When Al11 Ir1 Mg17 (Cm) is calculated with r2SCAN, the partial DOS of Ir 5d states at E<sub>F</sub> per eV and Ir atom is 0.40 and the partial DOS of Al 3p states at E<sub>F</sub> per eV and Al atom is 0.30.
We ran r2SCAN on As1 La2 Pd8 (Amm2) and found that its partial DOS of La 5d states at E<sub>F</sub> per eV and La atom is 0.28, its partial DOS of La 4f states at E<sub>F</sub> per eV and La atom is 0.046, its partial DOS of Pd 4d states at E<sub>F</sub> per eV and Pd atom is 0.31, its partial DOS of As 4s states at E<sub>F</sub> per eV and As atom is 0.033 and its partial DOS of As 4p states at E<sub>F</sub> per eV and As atom is 0.53.
When Ga1 Nb6 W1 (Pm-3) is calculated with r2SCAN, the partial DOS of Nb 4d states at E<sub>F</sub> per eV and Nb atom is 0.67, the partial DOS of W 5d states at E<sub>F</sub> per eV and W atom is 0.72, the partial DOS of Ga 4s states at E<sub>F</sub> per eV and Ga atom is 0.024 and the partial DOS of Ga 4p states at E<sub>F</sub> per eV and Ga atom is 0.084.
We ran r2SCAN on Zr6Ru7Al16 (Fm-3m) and found that its partial DOS of Zr 4d states at E<sub>F</sub> per eV and Zr atom is 1.01, its partial DOS of Ru 4d states at E<sub>F</sub> per eV and Ru atom is 0.63 and its partial DOS of Al 3p states at E<sub>F</sub> per eV and Al atom is 0.23.
When Au2 Ca1 Si2 (P4/nmm) is calculated with r2SCAN, the partial DOS of Ca 3d states at E<sub>F</sub> per eV and Ca atom is 0.24, the partial DOS of Au 5d states at E<sub>F</sub> per eV and Au atom is 0.12 and the partial DOS of Si 3p states at E<sub>F</sub> per eV and Si atom is 0.40.
When Ca1 Ge2 Sc1 (Amm2) is calculated with r2SCAN, the partial DOS of Ca 3d states at E<sub>F</sub> per eV and Ca atom is 0.45, the partial DOS of Sc 3d states at E<sub>F</sub> per eV and Sc atom is 1.11, the partial DOS of Ge 4s states at E<sub>F</sub> per eV and Ge atom is 0.013 and the partial DOS of Ge 4p states at E<sub>F</sub> per eV and Ge atom is 0.27.
We ran r2SCAN+rVV10 on Eu3Bi2S4F4 (I4/mmm) and found that its partial DOS of Eu 5d states at E<sub>F</sub> per eV and Eu atom is 0.024, its partial DOS of Eu 4f states at E<sub>F</sub> per eV and Eu atom is 4.12, its partial DOS of Bi 6s states at E<sub>F</sub> per eV and Bi atom is 0.006, its partial DOS of Bi 6p states at E<sub>F</sub> per eV and Bi atom is 0.55, its partial DOS of S 3p states at E<sub>F</sub> per eV and S atom is 0.059 and its partial DOS of F 2p states at E<sub>F</sub> per eV and F atom is 0.032.
We ran r2SCAN on Au2 Ba8 Pd1 Pt1 (P2/m) and found that its partial DOS of Ba 5d states at E<sub>F</sub> per eV and Ba atom is 0.55, its partial DOS of Pd 4d states at E<sub>F</sub> per eV and Pd atom is 0.041, its partial DOS of Pt 5d states at E<sub>F</sub> per eV and Pt atom is 0.044 and its partial DOS of Au 5d states at E<sub>F</sub> per eV and Au atom is 0.016.